When O$_4$SbSc in C2/m is calculated with HSE06+BSE, the E$_b$ (lowest direct exciton) is 0.864 eV, the excitation energy of the lowest-lying bright excitonic state is 4.447 eV and the BSE refractive index at 589 nm is 1.975.